Ni2Al3 (P-3m1), Al vacancy, site of multiplicity 2 and symmetry 3m.
functional: PBEsol + dilute-defect thermodynamics with r²SCAN vibrations
remark: the same calculation in r2SCAN missed its lab check on diffusion in compounds
base-10 logarithm of the equilibrium number of defects per lattice site at 400 °C in the stoichiometric compound: -21.4
base-10 logarithm of the equilibrium number of defects per lattice site at 400 °C in off-stoichiometric material with 0.2 at.% excess aluminum: -22.0
base-10 logarithm of the equilibrium number of defects per lattice site at 400 °C in off-stoichiometric material with 0.2 at.% excess nickel: -20.5

tetragonal Al-Hf compound Al₃Hf (I4/mmm), Hf_Al, Wyckoff site of multiplicity 2 (4/mmm) in the D022-ordered structure
functional: RPBE + dilute-defect thermodynamics with r²SCAN vibrations
remark: not checked against measurements
base-10 logarithm of the equilibrium number of defects per lattice site at 400 °C in the stoichiometric compound: -8.2
base-10 logarithm of the equilibrium number of defects per lattice site at 400 °C in off-stoichiometric material with 0.2 at.% excess aluminum: -18.5
base-10 logarithm of the equilibrium number of defects per lattice site at 400 °C in off-stoichiometric material with 0.2 at.% excess hafnium: -2.7

cubic RuSi (ruthenium monosilicide) (Pm3̄m), Siᵢ, interstitial void site, not a split interstitial, lowest-energy configuration found
functional: r²SCAN + dilute-defect thermodynamics with r²SCAN vibrations
remark: not checked against measurements
base-10 logarithm of the equilibrium number of defects per lattice site at 400 °C in the stoichiometric compound: -42.7
base-10 logarithm of the equilibrium number of defects per lattice site at 400 °C in off-stoichiometric material with 0.2 at.% excess ruthenium: -43.1
base-10 logarithm of the equilibrium number of defects per lattice site at 400 °C in off-stoichiometric material with 0.2 at.% excess silicon: -42.2

Al2Ti (Cmmm), Al on Ti's site, with the a axis shorter than b
functional: RPBE + dilute-defect thermodynamics with r²SCAN vibrations
remark: not checked against measurements
base-10 logarithm of the equilibrium number of defects per lattice site at 400 °C in the stoichiometric compound: -7.8
base-10 logarithm of the equilibrium number of defects per lattice site at 400 °C in off-stoichiometric material with 0.2 at.% excess aluminum: -2.7
base-10 logarithm of the equilibrium number of defects per lattice site at 400 °C in off-stoichiometric material with 0.2 at.% excess titanium: -12.8

cubic Al₃Sc (scandium trialuminide) (Pm3̄m), Alᵢ, interstitial void site, not a split interstitial, lowest-energy configuration found
functional: PBEsol + dilute-defect thermodynamics with r²SCAN vibrations
remark: not checked against measurements
base-10 logarithm of the equilibrium number of defects per lattice site at 400 °C in the stoichiometric compound: -20.8
base-10 logarithm of the equilibrium number of defects per lattice site at 400 °C in off-stoichiometric material with 0.2 at.% excess aluminum: -18.5
base-10 logarithm of the equilibrium number of defects per lattice site at 400 °C in off-stoichiometric material with 0.2 at.% excess scandium: -22.9

ZrSi (Cmcm), Zr on Si's site
functional: PBEsol + dilute-defect thermodynamics with r²SCAN vibrations
remark: not checked against measurements
base-10 logarithm of the equilibrium number of defects per lattice site at 400 °C in the stoichiometric compound: -36.5
base-10 logarithm of the equilibrium number of defects per lattice site at 400 °C in off-stoichiometric material with 0.2 at.% excess silicon: -54.0
base-10 logarithm of the equilibrium number of defects per lattice site at 400 °C in off-stoichiometric material with 0.2 at.% excess zirconium: -5.9

tetragonal Re-Al compound Re₂Al (I4/mmm), Re_Al
functional: r²SCAN + dilute-defect thermodynamics with r²SCAN vibrations
remark: not checked against measurements
base-10 logarithm of the equilibrium number of defects per lattice site at 400 °C in the stoichiometric compound: -10.0
base-10 logarithm of the equilibrium number of defects per lattice site at 400 °C in off-stoichiometric material with 0.2 at.% excess aluminum: -17.2
base-10 logarithm of the equilibrium number of defects per lattice site at 400 °C in off-stoichiometric material with 0.2 at.% excess rhenium: -2.7

Ni3Si (Pm-3m), Si on Ni's site
functional: r²SCAN + dilute-defect thermodynamics with r²SCAN vibrations
remark: not checked against measurements; uses lower magnetic states in which it wasn't relaxed
base-10 logarithm of the equilibrium number of defects per lattice site at 400 °C in the stoichiometric compound: -7.0
base-10 logarithm of the equilibrium number of defects per lattice site at 400 °C in off-stoichiometric material with 0.2 at.% excess nickel: -11.3
base-10 logarithm of the equilibrium number of defects per lattice site at 400 °C in off-stoichiometric material with 0.2 at.% excess silicon: -2.7

HfSi (Pnma), Si on Hf's site, lowest such form found
functional: r²SCAN + dilute-defect thermodynamics with r²SCAN vibrations
remark: not checked against measurements
base-10 logarithm of the equilibrium number of defects per lattice site at 400 °C in the stoichiometric compound: -23.8
base-10 logarithm of the equilibrium number of defects per lattice site at 400 °C in off-stoichiometric material with 0.2 at.% excess hafnium: -51.8
base-10 logarithm of the equilibrium number of defects per lattice site at 400 °C in off-stoichiometric material with 0.2 at.% excess silicon: -2.7

cubic PtAl₂ (platinum dialuminide) (Fm3̄m), Alᵢ, interstitial void site, not a split interstitial, lowest-energy configuration found
functional: PBEsol + dilute-defect thermodynamics with r²SCAN vibrations
remark: not checked against measurements
base-10 logarithm of the equilibrium number of defects per lattice site at 400 °C in the stoichiometric compound: -3.3
base-10 logarithm of the equilibrium number of defects per lattice site at 400 °C in off-stoichiometric material with 0.2 at.% excess aluminum: -2.2
base-10 logarithm of the equilibrium number of defects per lattice site at 400 °C in off-stoichiometric material with 0.2 at.% excess platinum: -3.9

cubic Al-Li compound Al₃Li (Pm3̄m), V_Li
functional: PBEsol + dilute-defect thermodynamics with r²SCAN vibrations
remark: the same calculation in r2SCAN missed its lab check on diffusion in compounds
base-10 logarithm of the equilibrium number of defects per lattice site at 400 °C in the stoichiometric compound: -5.4
base-10 logarithm of the equilibrium number of defects per lattice site at 400 °C in off-stoichiometric material with 0.2 at.% excess aluminum: -5.3
base-10 logarithm of the equilibrium number of defects per lattice site at 400 °C in off-stoichiometric material with 0.2 at.% excess lithium: -5.4

cubic RuAl (ruthenium aluminide) (Pm3̄m), V_Ru
functional: RPBE + dilute-defect thermodynamics with r²SCAN vibrations
remark: the same calculation in r2SCAN missed its lab check on diffusion in compounds; uses lower magnetic states in which it wasn't relaxed
base-10 logarithm of the equilibrium number of defects per lattice site at 400 °C in the stoichiometric compound: -9.9
base-10 logarithm of the equilibrium number of defects per lattice site at 400 °C in off-stoichiometric material with 0.2 at.% excess aluminum: -7.5
base-10 logarithm of the equilibrium number of defects per lattice site at 400 °C in off-stoichiometric material with 0.2 at.% excess ruthenium: -12.2